1. cubic LiCl(100) on tetragonal Zr3GeO8(001): r²SCAN+rVV10 work of separation (WoS) 1.04 J m⁻², minimum atom–atom distance between film and substrate 1.92 Å, interfacial dipole -0.662 eV
2. P63/mmc BN(0001) on Pnma BaSi2O5(100): r²SCAN+rVV10 work of separation (WoS) 0.292 J m⁻², minimum atom–atom distance between film and substrate 3.11 Å, interfacial dipole 0.121 eV
3. cubic BaMoO3(110) on orthorhombic SrHfO3(001), lattice match 3: r²SCAN+rVV10 (remark: this method failed a lab check: work of separation) work of separation (WoS) 3.19 J m⁻²
4. P6/mmm HfB2(0001) on Fm-3m DyH2(111): r²SCAN+rVV10 work of separation (WoS) 3.61 J m⁻², minimum atom–atom distance between film and substrate 2.44 Å, contact potential difference 3.27 eV
5. NaCl-type LiI(110) on inverse perovskite K3AuO(110): r²SCAN+rVV10 work of separation (WoS) 0.576 J m⁻², minimum atom–atom distance between film and substrate 1.71 Å, interfacial dipole 1.84 eV
6. cubic NiAl(110) on hexagonal Hf(0001), lattice match 4: r²SCAN+rVV10 work of separation (WoS) 3.85 J m⁻², minimum atom–atom distance between film and substrate 2.50 Å, contact potential difference 0.306 eV
7. CuZn(110) on N-ended TaN(11−21) (ε-TaN structure): r²SCAN+rVV10 interfacial cleavage energy 2.10 J m⁻², metal–substrate work of adhesion Wa (not exceeding 2σ_metal) 2.10 J m⁻², contact angle θ 72.6 °, equilibrium interfacial distance d0 1.27 Å
8. rhombohedral NaBiO3(0001) on hexagonal MoSe2(0001): r²SCAN+rVV10 work of separation (WoS) 0.345 J m⁻², minimum atom–atom distance between film and substrate 3.10 Å, interfacial dipole -0.395 eV
9. orthorhombic Ag2SiO3(001) on cubic Si(110): r²SCAN+rVV10 work of separation (WoS) 2.79 J m⁻², minimum atom–atom distance between film and substrate 1.66 Å, interfacial dipole -0.936 eV
10. cubic NaBr(100) on rock-salt NiO(100): r²SCAN+rVV10 work of separation (WoS) 0.414 J m⁻², minimum atom–atom distance between film and substrate 3.03 Å, interfacial dipole -0.717 eV
11. monoclinic YTaO4(001) on monoclinic ScAl3N4(010) [wurtzite (11-20)]: r²SCAN+rVV10 work of separation (WoS) 2.86 J m⁻², minimum atom–atom distance between film and substrate 1.80 Å, interfacial dipole 1.82 eV
12. P-3m1 MgBr2(0001) on F-43m BP(110): r²SCAN+rVV10 work of separation (WoS) 0.221 J m⁻², minimum atom–atom distance between film and substrate 3.70 Å, interfacial dipole -0.146 eV
13. cubic GaAs(100) on rhombohedral RbTmO2(0001): r²SCAN+rVV10 work of separation (WoS) 0.282 J m⁻², minimum atom–atom distance between film and substrate 3.71 Å, interfacial dipole 2.28 eV
14. cubic Lu2Ti2O7(110) on pyrochlore Lu2Sn2O7(110): r²SCAN+rVV10 work of separation (WoS) 2.96 J m⁻², minimum atom–atom distance between film and substrate 1.93 Å, interfacial dipole -0.128 eV
15. monoclinic Pd5B2(100) on B3 BeTe(110): r²SCAN+rVV10 (remark: this method failed a lab check: work of separation) work of separation (WoS) 1.34 J m⁻²
16. Fm-3m Pt(111) on Im-3m Cr(111): r²SCAN+rVV10 work of separation (WoS) 4.89 J m⁻², minimum atom–atom distance between film and substrate 2.46 Å, contact potential difference 2.09 eV
17. Pm-3m SrTiO3(100) on Fd-3m Ge(110), fit 3: r²SCAN+rVV10 work of separation (WoS) 0.592 J m⁻², minimum atom–atom distance between film and substrate 1.93 Å, interfacial dipole -0.660 eV
18. cubic Si(110) on γ-Ca2GeO4(010): r²SCAN+rVV10 work of separation (WoS) 1.49 J m⁻², minimum atom–atom distance between film and substrate 1.69 Å, interfacial dipole 2.15 eV
19. Ir(001) on ZrO2(001) (baddeleyite structure): r²SCAN+rVV10 (remark: this method failed a lab check: a work of adhesion's change between two substrates) interfacial cleavage energy 1.87 J m⁻², metal–substrate work of adhesion Wa (not exceeding 2σ_metal) 1.87 J m⁻², contact angle θ 118 °
20. cubic NaCl(110) on orthorhombic LaFeO3(001), lattice match 2: r²SCAN+rVV10 work of separation (WoS) 0.896 J m⁻², minimum atom–atom distance between film and substrate 2.48 Å, interfacial dipole 0.161 eV
21. cubic RuAl(110) on cubic YSb(100): r²SCAN+rVV10 work of separation (WoS) 2.38 J m⁻², minimum atom–atom distance between film and substrate 2.60 Å, contact potential difference 0.728 eV
22. hexagonal Ti2AlC(0001) on orthorhombic NiSi(001): r²SCAN+rVV10 work of separation (WoS) 4.25 J m⁻², minimum atom–atom distance between film and substrate 2.40 Å, contact potential difference 0.163 eV
23. Fm-3m LaSe(100) on P4132 Nb3Al2C(100): r²SCAN+rVV10 work of separation (WoS) 1.83 J m⁻², minimum atom–atom distance between film and substrate 2.65 Å, contact potential difference -1.78 eV
24. orthorhombic Mo2C(101) on orthorhombic MoO3(100): r²SCAN+rVV10 (remark: this method failed a lab check: work of separation) work of separation (WoS) 2.52 J m⁻²
25. Pnma LaScO3(001) on Pnma YScO3(001), fit 2: r²SCAN+rVV10 work of separation (WoS) 3.20 J m⁻², minimum atom–atom distance between film and substrate 2.08 Å, interfacial dipole -0.133 eV
26. face-centered cubic Au(110) on cubic Cs2PtCl6(110): r²SCAN+rVV10 (remark: this method failed a lab check: work of separation) work of separation (WoS) 0.411 J m⁻²
27. cubic K2O(110) on cubic CsBr(110), lattice match 2: r²SCAN+rVV10 work of separation (WoS) 0.325 J m⁻², minimum atom–atom distance between film and substrate 2.93 Å, interfacial dipole -0.458 eV
28. A15 W(100) on cubic Nb3Pt(100): r²SCAN+rVV10 work of separation (WoS) 6.74 J m⁻², minimum atom–atom distance between film and substrate 2.52 Å, contact potential difference 1.11 eV
29. Pm-3m BaNbO3(100) on Cmcm YGe3(010): r²SCAN+rVV10 work of separation (WoS) 2.86 J m⁻², minimum atom–atom distance between film and substrate 2.55 Å, contact potential difference -0.367 eV
30. Cu(111) on Si-ended Ti3SiC2(0001) (312 MAX structure): r²SCAN+rVV10 interfacial cleavage energy 3.37 J m⁻², metal–substrate work of adhesion Wa (not exceeding 2σ_metal) 3.37 J m⁻², contact angle θ 35.0 °, equilibrium interfacial distance d0 1.93 Å
31. rhombohedral AlF3(0001) on rhombohedral Ga2O3(0001), lattice match 3: r²SCAN+rVV10 work of separation (WoS) 1.81 J m⁻², minimum atom–atom distance between film and substrate 1.88 Å, interfacial dipole 2.19 eV
32. tetragonal LaOF(100) on cubic La2O3(110): r²SCAN+rVV10 work of separation (WoS) 2.02 J m⁻², minimum atom–atom distance between film and substrate 2.33 Å, interfacial dipole 0.440 eV